According to transition-state theory on rev-vdW-DF2//r2SCAN+rVV10, the reaction SnH4(g) → SnH3* + H* (dissociative adsorption; SnH3 goes to the Ge rest atom and H to the Ge adatom) at an adatom and the nearest rest atom (bare Ge and bare Ge) on clean adatom-covered Ge(111)-(2×2) surface (surface supercell of 1.66 nm²) (remark: r2SCAN+rVV10 missed its lab check on barriers; a barrierless path may exist; a lower path may exist) has a common logarithm of the barrier-crossing frequency per free site, in s⁻¹, from the gas at 1 Torr and 300 °C of -0.5, a common logarithm of the barrier-crossing frequency per free site, in s⁻¹, from the gas at 1 Torr and 400 °C of -0.1, a common logarithm of the barrier-crossing frequency per free site, in s⁻¹, from the gas at 1 Torr and 500 °C of 0.3, a base-10 logarithm of the rate constant (s⁻¹) at 300 °C, with the adsorbed state as the initial state of 6.6, a base-10 logarithm of the rate constant (s⁻¹) at 400 °C, with the adsorbed state as the initial state of 7.3 and a base-10 logarithm of the rate constant (s⁻¹) at 500 °C, with the adsorbed state as the initial state of 7.7.

According to transition-state theory on r2SCAN+rVV10, the etch step (*O)3Si(OCH3) + H2O(g) → (*O)2Si(OCH3)(OH) + *OH (H2O breaking the Si-O back bond) on α-cristobalite SiO2(101) with 4.9 OCH3 per nm² (in-plane cell area of 1.63 nm²) (remark: this method missed its lab check on barriers) has a log10 of the elementary-step rate per free surface site in s⁻¹ from the gas at p = 1 Torr and T = 25 °C of -18.8, a log10 of the elementary-step rate per free surface site in s⁻¹ from the gas at p = 1 Torr and T = 250 °C of -10.0, a log10 of the elementary-step rate per free surface site in s⁻¹ from the gas at p = 1 Torr and T = 600 °C of -5.2, a log10 of the forward rate constant (s⁻¹) at 25 °C, starting from the adsorbed reactant of -15.8, a log10 of the forward rate constant (s⁻¹) at 250 °C, starting from the adsorbed reactant of -4.0 and a log10 of the forward rate constant (s⁻¹) at 600 °C, starting from the adsorbed reactant of 2.2.

At the transition-state theory on RPBE//r2SCAN+rVV10 level, the reaction O-InMe2* + H2O → O-InMe(OH)* + CH4 (co-reactant's ligand exchange; following O-H* + InMe3 → O-InMe2* + CH4; the grafted In is bonded to one O and one OH of the surface) on hydroxylated α-Al2O3(0001), with 15.3 bridging OH per nm² (1.37 nm² cell) (remark: r2SCAN+rVV10 missed its lab check on barriers) shows a common logarithm of the reaction rate in s⁻¹ per open site under 1 Torr of reactant gas at 100 °C of -6.2, a common logarithm of the reaction rate in s⁻¹ per open site under 1 Torr of reactant gas at 200 °C of -4.3, a common logarithm of the reaction rate in s⁻¹ per open site under 1 Torr of reactant gas at 300 °C of -3.1, a common logarithm of the reaction rate in s⁻¹ per open site under 1 Torr of reactant gas at 400 °C of -2.1, a log_10 k(100 °C) for barrier crossing by the adsorbed reactant (k in s⁻¹) of 1.4 and a log_10 k(200 °C) for barrier crossing by the adsorbed reactant (k in s⁻¹) of 3.9.

At the transition-state theory on r2SCAN+rVV10 level, the etch step (*Si)2GeCl2 + HCl(g) → (*Si)GeCl3 + *SiH (HCl breaking the Ge-Si back bond; once the site has reacted with 1 HCl) on (2×1) Si0.5Ge0.5(100) with one chlorine atom chemisorbed on each atom of the surface dimers (attack on the 2.43 Å bond of the Ge with pre-reaction bonds to Cl (2.17, 2.19 Å) and Si (2.41, 2.43 Å), in a cell of 1.22 nm²) (remark: this method missed its lab check on barriers; includes the strain of a crowded layer; one random arrangement of the alloy) shows a log10 of the elementary-step rate per free surface site in s⁻¹ from the gas at p = 1 Torr and T = 25 °C of -23.1, a log10 of the elementary-step rate per free surface site in s⁻¹ from the gas at p = 1 Torr and T = 250 °C of -12.0, a log10 of the elementary-step rate per free surface site in s⁻¹ from the gas at p = 1 Torr and T = 600 °C of -6.0, a log10 of the forward rate constant (s⁻¹) at 25 °C, starting from the adsorbed reactant of -17.4 and a log10 of the forward rate constant (s⁻¹) at 250 °C, starting from the adsorbed reactant of -5.2.